First-principles data

Compound & Space group & Case & Theory & Remark & Result \\
\hline
SrNiZnAl2 & I4mm, tetragonal & on the lattice of SrPtZnAl2 & r²SCAN & - & average nearest-neighbor distance 2.639 Å; ⟨d⟩ from the Ni site to its 5 NNs 2.481 Å \\
ordered Hg0.25Mg0.75Se0.75Te0.25 & P3m1, trigonal & +2.4% biaxial strain in the (11-20) plane & r²SCAN & - & mean atomic volume 29.3 Å³ per atom \\
Li3ClI2 & Imm2, orthorhombic & +1.5% biaxial strain in the (001) plane, other dimensions held & PBEsol & without LO-TO splitting & highest-frequency Γ mode without LO–TO splitting 346 cm⁻¹ \\
La4CuIn3 & Pmm2 & +1% uniaxial strain along [010] & HSE06 & - & mean atomic volume 31.4 Å³ per atom \\